DFT-HSE06 gives Ca on Zr's site next to Ti on Zr's site in monoclinic ZrO2 (P21/c) (remark: shallow levels aren't counted) a lowest stable charge state q_min of -3 e.

DFT-HSE06 predicts that the Al_Hf-Sr_Hf complex in orthorhombic hafnium oxide (Pca2₁, orthorhombic) has an E_b (Al_Hf⁻ + Sr_Hf²⁻ → (Al_Hf-Sr_Hf)³⁻, energy cost of separating the pair) of 0.10 eV.